Simulation summary

Calculations on the S_O–Zn_i pair in wurtzite zinc oxide (charge +2, atom: S with 5 Zn at 2.28 to 2.40 Å, part of the defect) with PBEsol ΔSCF on r²SCAN geometries (remark: such values missed their lab check, which had only other elements) yield a S 2p binding energy minus that of sulfur substituting for oxygen in charge state 0 of 1.20 eV. With DFT-PBEsol, we obtain for the band of the antisymmetric N-H stretch of NH2 bonded to Si (4 modes per cell) on dimerized Si(100)-(2×1) slab with one Si–NH2 and one Si–H bond per dimer (all Si–NH2 on the same side of the row) (cell area 1.2 nm²) an ω_harm (intensity-weighted mean) of 3485 cm⁻¹. Calculations on the reaction In* + 3 F* + 3 Si(CH3)3(OCH3)(g) → In vacancy + In(OCH3)3(g) + 3 SiF(CH3)3(g) at a top In atom (originally bonded to 3 O and 3 F) on F-covered bixbyite In2O3(111) with 3.4 F atoms per nm² (1.78 nm² surface cell) with rev-vdW-DF2//r²SCAN+rVV10 (remark: r2SCAN+rVV10 missed its lab check on which materials etch) yield a total reaction energy per atom removed of 4.96 eV. With ωB97M-V/SMD//B3LYP-D4, we obtain for the bond-cleaving attack of HF, accompanied by HCl, on the Si–N bond of the Si3N4 cluster model Si(NH2)3-NH2 in water (3 extra explicit H2O, [preassociated etchant] = 1 M, associative mechanism) (remark: this method missed its lab check; the change with temperature is unreliable; ωB97M-V's Si-N barriers are far below those from measured etch rates) a Gibbs free energy barrier at 80 °C (largest rise from the reactants or any preceding minimum) of 39.4 kJ mol⁻¹ and a per-bond log10 TST rate (rate in s⁻¹) for 1 M preassociated etchant at T = 80 °C of 7.0. Calculations on the gas-phase dissociative electron attachment e⁻ + RuCpMe → RuCp + CH3⁻ with ωB97M-V//ωB97X-D3(BJ) (remark: not checked against measurements) yield a thermochemical reaction threshold ΔE(0 K) of 2.83 eV. Calculations on a Zn atom (bonded to 4 O; to 5 O without the defect; 2.49 Å from the defect) at an O vacancy holding two H (charge +2; as one H on metal and a hydroxyl; the missing O was bonded to 1 In, 1 Ga and 2 Zn; nearest metals Ga at 1.9 Å, Zn at 2.1 Å, Zn at 2.5 Å, In at 2.6 Å and Ga at 3.5 Å) in a-InGaZnO4 cooled at a rate of 3 × 10¹² K/s with HSE06 on r²SCAN geometries (remark: such values missed their lab check; a learned potential made the glass; includes a lasting rearrangement of the glass) yield a ⁶⁷Zn quadrupole coupling constant (C_Q) of 26.4 MHz. With PBEsol ΔSCF on r²SCAN+rVV10 geometries, we obtain for a Si atom (in C2H6ClSi; bonded to 2 C and Cl, and to O of the surface) of reacted SiMe2Cl2 (split into C2H6ClSi (on O and Ru) and Cl (on Ru)) on Ru(0001), with a quarter layer of O in hcp hollows (2×2) (coverage 0.99 per nm²) (remark: not checked against measurements; other products may be lower) a core-level Si 2p3/2 binding-energy shift (relative to Si bonded to 2 C and 2 Cl in gaseous SiMe2Cl2, after adding the adsorbate-free surface's work function) of -1.44 eV. With r²SCAN+rVV10, we obtain for a free-standing (110) film of 8 cation layers cut from polar orthorhombic (Pca21) HfO2 (polar axis c, at +3% biaxial strain, bare) (remark: not checked against measurements) a fraction of the bulk polar displacement present at the slab centre, along the bulk polar direction of 96 %, an abs. IP polar displacement, cations vs. anions, film center of 0.244 Å and an absolute value of the out-of-plane polar displacement u_OOP (cations relative to anions, slab centre) of 0.000 Å.